Compound  Symmetry  Case  Functional  Remark  Result
ordered CsCl0.75Br0.25  I4/mmm  (100) facet, thickness t = 7.0 Å  PBEsol+D3  -  ionisation energy 5.55 eV
LaZn4  Cmcm  (100) facet, thickness t = 9.4 Å  r²SCAN+SOC  -  vacuum work function 3.86 eV
SrAu2Ga2  P4/nmm  neutral Ga vacancy (5-fold site), 30-atom cell, from the pure elements  PBEsol  -  E_f 1.33 eV
Ag7AuSn  Imm2  -  PBEsol  -  volume per atom 17.3 Å3/atom
AuGa3Ti4  P4/mmm  point defect Ge_Ga (site 2 of 2), on 1 of 12 sublattice sites  BEEF-vdW  -  density of states within about 0.4 eV of the Fermi energy 0.801 states/eV per atom
Ba2YZrO6  C2/m  neutral O vacancy (5-fold site), 30-atom cell  HSE06  -  density of states within about 0.4 eV of the Fermi energy 0.528 states/eV per atom
Ag3F2Se  Immm  (010) facet, thickness t = 5.2 Å  LDA  -  surface energy σ 0.46 J/m²
NaMo6Se8  R-3  S substituting for Se (next to 4 Mo), 1 in 16  HSE06  -  density of states within about 0.4 eV of the Fermi energy 0.346 states/eV per atom
MoZnInF6  P312  -  r2SCAN  -  hole effective mass (harmonic mean over directions) 3.146 m0; maximum spin magnetic moment on a single atom 1.994 μB
PbSSeSn  Cm  -  PET-OMat-S (machine-learned potential)  without LO-TO splitting  ω_max(Γ) 237 cm-1
YHfB4  P-3m1  Zr substituting for Hf, 1 in 9  r²SCAN+SOC  doubtful: it includes the strain energy of another functional's geometry  energy of substitution 0.07 eV
Al6Ge5  R-3c  -  r2SCAN  -  computed largest gap near EF 0.676 eV; computed energy separation between the highest filled and lowest empty states 0.676 eV
NiRu  P3m1  (11-20) facet, thickness t = 6.6 Å  HSEsol  doubtful: it includes the strain energy of another functional's geometry  surface energy σ 3.16 J/m²
CaHSbZn  P3m1  -  PBEsol  -  computed largest gap near EF 0.962 eV; computed energy separation between the highest filled and lowest empty states 0.962 eV
Ag2AuBa4  C2/m  (110) facet, thickness t = 13.8 Å  HSE06  doubtful: it includes the strain energy of another functional's geometry  surface energy σ 0.45 J/m²
W2C  -  (11-20) film, about 10 Å thick  optB88-vdW  -  computed bandgap energy 0.00 eV